## Ca3Ni2Sn7 (Cmmm)
r2SCAN results
Ni 3d orbital occupancy per atom: 9.0
normalized first moment of the occupied Ni 3d projected density of states about E_F: -2.05 eV
Sn 5s orbital occupancy per atom: 1.6
normalized first moment of the occupied Sn 5s projected density of states about E_F: -7.35 eV
Sn 5p orbital occupancy per atom: 3.0
normalized first moment of the occupied Sn 5p projected density of states about E_F: -2.87 eV

## La3P2O (Pnma)
r2SCAN results
O 2p orbital occupancy per atom: 4.6
normalized first moment of the occupied O 2p projected density of states about E_F: -5.11 eV

## aluminum arsenite (R-3)
r2SCAN+rVV10 results
Al 3p orbital occupancy per atom: 0.7
centroid of the occupied Al 3p PDOS (E_VBM = 0): -4.79 eV
As 4s orbital occupancy per atom: 1.4
centroid of the occupied As 4s PDOS (E_VBM = 0): -7.38 eV
As 4p orbital occupancy per atom: 1.7
centroid of the occupied As 4p PDOS (E_VBM = 0): -4.06 eV

## Cu1 In3 Se5 (P1)
r2SCAN+rVV10 results
Cu 3d orbital occupancy per atom: 9.8
centroid of the occupied Cu 3d PDOS (E_VBM = 0): -1.45 eV
In 5s orbital occupancy per atom: 1.0
centroid of the occupied In 5s PDOS (E_VBM = 0): -6.43 eV
In 5p orbital occupancy per atom: 1.6
Se 4p orbital occupancy per atom: 4.5

## Ir2 Mg2 Si1 (Immm)
r2SCAN results
Ir 5d orbital occupancy per atom: 8.4
normalized first moment of the occupied Ir 5d projected density of states about E_F: -3.08 eV
Si 3p orbital occupancy per atom: 2.9
normalized first moment of the occupied Si 3p projected density of states about E_F: -4.78 eV

## Ca1 Ga1 In2 (I4/mmm)
r2SCAN results
Ga 4p orbital occupancy per atom: 2.2
normalized first moment of the occupied Ga 4p projected density of states about E_F: -2.93 eV

## gamma-Bi2MoO6
r2SCAN results
Bi 6s orbital occupancy per atom: 1.8
centroid of the occupied Bi 6s PDOS (E_VBM = 0): -7.96 eV
Bi 6p orbital occupancy per atom: 1.3
centroid of the occupied Bi 6p PDOS (E_VBM = 0): -3.37 eV
Mo 4d orbital occupancy per atom: 3.4
centroid of the occupied Mo 4d PDOS (E_VBM = 0): -4.52 eV

## ordered Ta0.5Nb0.5 (Fd-3m)
r2SCAN results
Ta 5d orbital occupancy per atom: 4.0
normalized first moment of the occupied Ta 5d projected density of states about E_F: -1.64 eV
Nb 4d orbital occupancy per atom: 4.3
normalized first moment of the occupied Nb 4d projected density of states about E_F: -1.68 eV

## SrBiPaO2 (I4mm)
r2SCAN results
Pa 5f orbital occupancy per atom: 1.6
centroid of the occupied Pa 5f PDOS (E_VBM = 0): -2.90 eV
O 2p orbital occupancy per atom: 4.7
centroid of the occupied O 2p PDOS (E_VBM = 0): -5.46 eV

## Cu2 Ir1 La8 (C2/m)
r2SCAN results
La 5d orbital occupancy per atom: 2.2
normalized first moment of the occupied La 5d projected density of states about E_F: -1.35 eV
La 4f orbital occupancy per atom: 0.1
normalized first moment of the occupied La 4f projected density of states about E_F: -1.39 eV
Ir 5d orbital occupancy per atom: 7.9
normalized first moment of the occupied Ir 5d projected density of states about E_F: -2.98 eV

## C1 Sc4 Se1 Te2 (P2/m)
r2SCAN results
Te 5p orbital occupancy per atom: 4.7
normalized first moment of the occupied Te 5p projected density of states about E_F: -3.59 eV
Se 4p orbital occupancy per atom: 4.7
normalized first moment of the occupied Se 4p projected density of states about E_F: -4.98 eV

## Ag1 Cu1 S2 (Pmmm)
r2SCAN results
Ag 4d orbital occupancy per atom: 9.7
normalized first moment of the occupied Ag 4d projected density of states about E_F: -4.41 eV
Cu 3d orbital occupancy per atom: 9.5
normalized first moment of the occupied Cu 3d projected density of states about E_F: -3.29 eV
S 3p orbital occupancy per atom: 4.7
normalized first moment of the occupied S 3p projected density of states about E_F: -3.78 eV

## Br3 Eu2 Sb1 Sr1 (P4/mmm)
r2SCAN+rVV10 results
Eu 5d orbital occupancy per atom: 1.2
normalized first moment of the occupied Eu 5d projected density of states about E_F: -4.01 eV
Eu 4f orbital occupancy per atom: 7.0
normalized first moment of the occupied Eu 4f projected density of states about E_F: -0.35 eV
Sb 5s orbital occupancy per atom: 1.5
normalized first moment of the occupied Sb 5s projected density of states about E_F: -9.14 eV

## C1 Mn3 Mo3 (Fd-3m)
r2SCAN results
Mo 4d orbital occupancy per atom: 5.2
normalized first moment of the occupied Mo 4d projected density of states about E_F: -2.64 eV
Mn 3d orbital occupancy per atom: 5.7
normalized first moment of the occupied Mn 3d projected density of states about E_F: -2.70 eV
C 2p orbital occupancy per atom: 3.2
normalized first moment of the occupied C 2p projected density of states about E_F: -4.90 eV

## Co1 Pd2 Pt8 (C2/m)
r2SCAN results
Co 3d orbital occupancy per atom: 7.5
normalized first moment of the occupied Co 3d projected density of states about E_F: -2.81 eV
Pd 4d orbital occupancy per atom: 9.2
normalized first moment of the occupied Pd 4d projected density of states about E_F: -2.83 eV
Pt 5d orbital occupancy per atom: 8.9
normalized first moment of the occupied Pt 5d projected density of states about E_F: -3.41 eV

## cubic perovskite CsYbF3 (Pm-3m)
r2SCAN results
Cs 5p orbital occupancy per atom: 5.9
normalized first moment of the occupied Cs 5p projected density of states about E_F: -12.06 eV
Yb 5d orbital occupancy per atom: 0.6
normalized first moment of the occupied Yb 5d projected density of states about E_F: -8.65 eV
Yb 4f orbital occupancy per atom: 13.8
normalized first moment of the occupied Yb 4f projected density of states about E_F: -0.11 eV

## Au2 Pd4 Y1 (I4/mmm)
r2SCAN results
Y 4d orbital occupancy per atom: 1.7
normalized first moment of the occupied Y 4d projected density of states about E_F: -2.99 eV
Pd 4d orbital occupancy per atom: 9.4
normalized first moment of the occupied Pd 4d projected density of states about E_F: -2.53 eV
Au 5d orbital occupancy per atom: 9.7
normalized first moment of the occupied Au 5d projected density of states about E_F: -4.50 eV

## Ag1 Co2 La2 (Cmmm)
r2SCAN results
Ag 4d orbital occupancy per atom: 9.8
normalized first moment of the occupied Ag 4d projected density of states about E_F: -4.90 eV

## Rh2 Y5 Zn1 (I4/mcm)
r2SCAN results
Y 4d orbital occupancy per atom: 2.0
normalized first moment of the occupied Y 4d projected density of states about E_F: -1.84 eV
Rh 4d orbital occupancy per atom: 8.4
normalized first moment of the occupied Rh 4d projected density of states about E_F: -2.67 eV
Zn 3d orbital occupancy per atom: 9.9
normalized first moment of the occupied Zn 3d projected density of states about E_F: -7.06 eV

## Rb6Si2OS6 (P21/c)
r2SCAN+rVV10 results
S 3p orbital occupancy per atom: 5.0
centroid of the occupied S 3p PDOS (E_VBM = 0): -1.11 eV

## Al1 B2 Li3 O6 (P-1)
r2SCAN results
Al 3p orbital occupancy per atom: 0.7
centroid of the occupied Al 3p PDOS (E_VBM = 0): -4.33 eV
B 2p orbital occupancy per atom: 1.1
centroid of the occupied B 2p PDOS (E_VBM = 0): -4.38 eV
O 2p orbital occupancy per atom: 5.1
centroid of the occupied O 2p PDOS (E_VBM = 0): -2.74 eV

## La7 Pt2 S2 (Imm2)
r2SCAN results
La 5d orbital occupancy per atom: 2.2
normalized first moment of the occupied La 5d projected density of states about E_F: -1.92 eV
La 4f orbital occupancy per atom: 0.2
normalized first moment of the occupied La 4f projected density of states about E_F: -1.84 eV
Pt 5d orbital occupancy per atom: 8.8
normalized first moment of the occupied Pt 5d projected density of states about E_F: -3.50 eV

## Ga1 Mg1 Nb1 Ru1 (F-43m)
r2SCAN results
Ga 4p orbital occupancy per atom: 2.8
centroid of the occupied Ga 4p PDOS (E_VBM = 0): -3.02 eV

## Cu2 Pt1 Zn1 (P4/mmm)
r2SCAN results
Pt 5d orbital occupancy per atom: 9.3
normalized first moment of the occupied Pt 5d projected density of states about E_F: -3.58 eV
Cu 3d orbital occupancy per atom: 9.8
normalized first moment of the occupied Cu 3d projected density of states about E_F: -2.98 eV
Zn 3d orbital occupancy per atom: 10
normalized first moment of the occupied Zn 3d projected density of states about E_F: -7.59 eV

## Al1 Ga1 Ti1 (I41/amd)
r2SCAN results
Al 3p orbital occupancy per atom: 2.1
normalized first moment of the occupied Al 3p projected density of states about E_F: -4.23 eV

## Fe3 Sb8 Zn1 (P2/m)
r2SCAN results
Fe 3d orbital occupancy per atom: 6.9
normalized first moment of the occupied Fe 3d projected density of states about E_F: -2.18 eV
Zn 3d orbital occupancy per atom: 10
normalized first moment of the occupied Zn 3d projected density of states about E_F: -7.67 eV
Sb 5s orbital occupancy per atom: 1.8
normalized first moment of the occupied Sb 5s projected density of states about E_F: -9.44 eV

## YPdZnSi2 (I-4m2)
r2SCAN results
Y 4d orbital occupancy per atom: 2.3
normalized first moment of the occupied Y 4d projected density of states about E_F: -2.93 eV
Pd 4d orbital occupancy per atom: 9.3
normalized first moment of the occupied Pd 4d projected density of states about E_F: -4.15 eV
Zn 3d orbital occupancy per atom: 9.9
normalized first moment of the occupied Zn 3d projected density of states about E_F: -8.11 eV

## Fe1 Mo2 Ni6 (C2/m)
r2SCAN results
Mo 4d orbital occupancy per atom: 5.4
normalized first moment of the occupied Mo 4d projected density of states about E_F: -3.29 eV
Fe 3d orbital occupancy per atom: 6.7
normalized first moment of the occupied Fe 3d projected density of states about E_F: -2.92 eV
Ni 3d orbital occupancy per atom: 8.8
normalized first moment of the occupied Ni 3d projected density of states about E_F: -2.19 eV

## Cu1 Li4 O18 P6 (P1)
r2SCAN+U results
Cu 3d orbital occupancy per atom: 9.1
centroid of the occupied Cu 3d PDOS (E_VBM = 0): -3.02 eV
P 3p orbital occupancy per atom: 1.1
centroid of the occupied P 3p PDOS (E_VBM = 0): -5.64 eV
O 2p orbital occupancy per atom: 5.0
centroid of the occupied O 2p PDOS (E_VBM = 0): -2.92 eV

## Ga1 Mg2 Sn3 (P4/mmm)
r2SCAN results
Ga 4s orbital occupancy per atom: 1.5
normalized first moment of the occupied Ga 4s projected density of states about E_F: -5.14 eV
Ga 4p orbital occupancy per atom: 1.9
normalized first moment of the occupied Ga 4p projected density of states about E_F: -4.16 eV
Sn 5s orbital occupancy per atom: 1.7
normalized first moment of the occupied Sn 5s projected density of states about E_F: -6.89 eV

## CaPdNpSe3 (P21/m)
r2SCAN results
Pd 4d orbital occupancy per atom: 9.2
normalized first moment of the occupied Pd 4d projected density of states about E_F: -2.35 eV
Np 6d orbital occupancy per atom: 2.2
Np 5f orbital occupancy per atom: 4.1
normalized first moment of the occupied Np 5f projected density of states about E_F: -0.84 eV
Se 4p orbital occupancy per atom: 4.7

## EuTl2 (P63/mmc)
r2SCAN results
Tl 6p orbital occupancy per atom: 1.9
normalized first moment of the occupied Tl 6p projected density of states about E_F: -2.54 eV